Computed values

formula; symmetry; theory; result
V2MoMn; F-43m; DFT-PBEsol; "elastic constant C44 74.46 GPa; Poisson's ratio (Hill average) 0.325; longitudinal speed of sound in a polycrystal 6.793 km/s; transverse speed of sound in a polycrystal 3.459 km/s; elastic Debye temperature 494.0 K"
MgTi₂Pt₂; P4/mbm, tetragonal; MACE-MPA-0 (machine-learned potential); "elastic constant C44 53.29 GPa; Poisson's ratio (Hill average) 0.375; longitudinal speed of sound in a polycrystal 4.413 km/s; transverse speed of sound in a polycrystal 1.974 km/s; elastic Debye temperature 256.9 K"
Hf₄AuGeN₂; P6̄m2, hexagonal; MACE-MPA-0 (machine-learned potential); "elastic constant C44 67.37 GPa; Poisson's ratio (Hill average) 0.329; longitudinal speed of sound in a polycrystal 4.100 km/s; transverse speed of sound in a polycrystal 2.068 km/s; elastic Debye temperature 276.5 K"
Ta₃FeCo₇Sn; R3m, rhombohedral; PET-OMat-S (machine-learned potential); "elastic constant C44 64.15 GPa; highest zone-centre vibration of the computed cell 363.6 cm⁻¹; energy of mixing from Ta3Fe8Sn and Ta3Co8Sn in the R3m structure 0.586 meV/atom; Poisson's ratio (Hill average) 0.313; longitudinal speed of sound in a polycrystal 4.932 km/s; transverse speed of sound in a polycrystal 2.574 km/s"
AgHg₂AlTe₄; I4̄2m, tetragonal; DFT (LDA); "elastic constant C44 21.66 GPa; Poisson's ratio (Hill average) 0.366; longitudinal speed of sound in a polycrystal 3.298 km/s; transverse speed of sound in a polycrystal 1.516 km/s; elastic Debye temperature 160.9 K"
NiAuAgIn2; P3m1; MACE-MPA-0 (machine-learned potential); "elastic constant C44 24.10 GPa; Poisson's ratio (Hill average) 0.377; longitudinal speed of sound in a polycrystal 3.219 km/s; transverse speed of sound in a polycrystal 1.430 km/s; elastic Debye temperature 177.6 K"
BaAuAl₂Ge; I4mm, tetragonal; PET-MAD-S 1.6 (machine-learned potential); "elastic constant C44 57.10 GPa; Poisson's ratio (Hill average) 0.229; longitudinal speed of sound in a polycrystal 4.241 km/s; transverse speed of sound in a polycrystal 2.514 km/s; elastic Debye temperature 294.1 K"
In2TeS; R3m; rVV10; "elastic constant C44 7.31 GPa; Poisson's ratio (Hill average) 0.308"
MgPt5Pd2; I4/mmm; SevenNet-0 (machine-learned potential); "elastic constant C44 64.99 GPa; Poisson's ratio (Hill average) 0.391; longitudinal speed of sound in a polycrystal 3.886 km/s; transverse speed of sound in a polycrystal 1.645 km/s; elastic Debye temperature 221.3 K"
Rb2MgCl2I2; I4/mmm; SevenNet-l3i5+D3(BJ) (machine-learned potential); "elastic constant C44 4.89 GPa; Poisson's ratio (Hill average) 0.310; longitudinal speed of sound in a polycrystal 2.986 km/s; transverse speed of sound in a polycrystal 1.567 km/s; elastic Debye temperature 162.3 K"
AgGa₃Al; P6₃mc, hexagonal; PET-MAD-S 1.6 (machine-learned potential); "elastic constant C44 9.10 GPa; Poisson's ratio (Hill average) 0.425; longitudinal speed of sound in a polycrystal 3.550 km/s; transverse speed of sound in a polycrystal 1.279 km/s; elastic Debye temperature 168.5 K"
PdCu₄; I4/m, tetragonal; EAM (force field); "elastic constant C44 56.28 GPa; Poisson's ratio (Hill average) 0.386; longitudinal speed of sound in a polycrystal 4.143 km/s; transverse speed of sound in a polycrystal 1.788 km/s; elastic Debye temperature 259.1 K"
Fe₄CoGa₂; R3̄m, rhombohedral; PET-OMat-S (machine-learned potential); "elastic constant C44 59.40 GPa; Poisson's ratio (Hill average) 0.300; longitudinal speed of sound in a polycrystal 5.266 km/s; transverse speed of sound in a polycrystal 2.816 km/s; elastic Debye temperature 409.6 K"
Ti4VN4; I4/m; SevenNet-l3i5 (machine-learned potential); "elastic constant C44 108.4 GPa; Poisson's ratio (Hill average) 0.278; longitudinal speed of sound in a polycrystal 8.753 km/s; transverse speed of sound in a polycrystal 4.851 km/s; elastic Debye temperature 737.5 K"
La₂Cu₃Al; P6₃/mmc, hexagonal; PET-OMat-S (machine-learned potential); "elastic constant C44 31.27 GPa; Poisson's ratio (Hill average) 0.290; longitudinal speed of sound in a polycrystal 3.766 km/s; transverse speed of sound in a polycrystal 2.049 km/s; elastic Debye temperature 252.1 K"
TaGa₂Al; I4/mmm, tetragonal; PET-OMAD-S (machine-learned potential); "elastic constant C44 72.38 GPa; Poisson's ratio (Hill average) 0.286; longitudinal speed of sound in a polycrystal 4.830 km/s; transverse speed of sound in a polycrystal 2.642 km/s; elastic Debye temperature 353.0 K"